{"compound": "WS2 (tungsten disulfide)", "system": "S knock-on, 2H, struck atom bonded to 3 W, 150-atom supercell, T = 0 K, r2SCAN+rVV10 lattice, kick direction near 3° off [0001], 47° from pointing at a bonded neighbour, straight-line path 0.2 Å from the S atom 3.1 Å in front", "method": "r²SCAN molecular dynamics", "maximum displacement of the primary knock-on atom after a recoil of 6.91 eV [angstrom]": 0.81, "maximum displacement of the primary knock-on atom after a recoil of 11.9 eV [angstrom]": 1.07, "maximum displacement of the primary knock-on atom after a recoil of 20.6 eV [angstrom]": 2.04, "maximum displacement of the primary knock-on atom after a recoil of 24.8 eV [angstrom]": 3.26, "maximum displacement of the primary knock-on atom after a recoil of 29.7 eV [angstrom]": 3.63, "maximum displacement of the primary knock-on atom after a recoil of 32.6 eV [angstrom]": 3.74}
{"compound": "ordered In0.5Ga0.5As", "system": "In knock-on, CuAu-type ordered zincblende, As_4 first-neighbour shell, 144 atoms, T = 0 K, direction [-0.48 -0.73 1] at 14° to the closest bond, passing 0.6 Å from the As atom 2.5 Å ahead", "method": "r²SCAN molecular dynamics", "maximum displacement of the primary knock-on atom after a recoil of 6.91 eV [angstrom]": 1.47, "maximum displacement of the primary knock-on atom after a recoil of 8.29 eV [angstrom]": 1.73, "maximum displacement of the primary knock-on atom after a recoil of 9.95 eV [angstrom]": 1.91, "maximum displacement of the primary knock-on atom after a recoil of 10.9 eV [angstrom]": 1.99, "maximum displacement of the primary knock-on atom after a recoil of 11.9 eV [angstrom]": 2.08}
{"compound": "AlN (aluminum nitride)", "space_group": "P63mc", "system": "Al knock-on, WZ, 4 bonds to N, 192-atom cell, 0 K, knock-on ≈3° off [0001], 3° from head-on with a bonded atom, impact parameter b = 0.1 Å to N 1.9 Å ahead", "method": "r²SCAN molecular dynamics", "maximum displacement of the primary knock-on atom after a recoil of 97.2 eV [angstrom]": 2.08, "maximum displacement of the primary knock-on atom after a recoil of 106 eV [angstrom]": 4.48}
{"compound": "InP", "space_group": "F-43m", "system": "recoiling In atom, bonded to 4 P, 144-atom cell at 0 K, kicked about 3° off [111], 3° from pointing at a bonded neighbour, on a line that passes 0.1 Å from the P atom 2.5 Å ahead", "method": "r²SCAN molecular dynamics", "maximum displacement of the primary knock-on atom after a recoil of 6.91 eV [angstrom]": 1.61, "maximum displacement of the primary knock-on atom after a recoil of 8.29 eV [angstrom]": 1.83, "maximum displacement of the primary knock-on atom after a recoil of 9.95 eV [angstrom]": 2.19, "maximum displacement of the primary knock-on atom after a recoil of 10.9 eV [angstrom]": 3.10, "maximum displacement of the primary knock-on atom after a recoil of 11.9 eV [angstrom]": 4.45}
{"compound": "SiO2 (silica)", "system": "O knock-on, α-quartz lattice, CN = 2 (Si), N_atoms = 180, T = 0 K, angle of recoil to one of the atom's bond axes (toward that neighbor) ≈ 3°, to an outward bond vector = 3°, to the c axis = 71°, impact parameter b = 0.1 Å for Si at 1.6 Å along the recoil direction", "method": "r²SCAN molecular dynamics", "maximum displacement of the primary knock-on atom after a recoil of 35.7 eV [angstrom]": 1.52, "maximum displacement of the primary knock-on atom after a recoil of 42.8 eV [angstrom]": 1.87}
{"compound": "InGaZnO4 (IGZO)", "system": "O knock-on, layered, Ga/Zn-ordered structure, axes b < a < c, bonded to 3 In and 1 Zn, 182-atom cell at 0 K, kicked about 3° off [010], 43° from pointing at a bonded neighbour, on a line that passes 0.2 Å from the O atom 3.3 Å ahead", "method": "r²SCAN molecular dynamics", "remark": "may be off, as a trajectory didn't conserve energy well", "maximum displacement of the primary knock-on atom after a recoil of 14.3 eV [angstrom]": 4.11}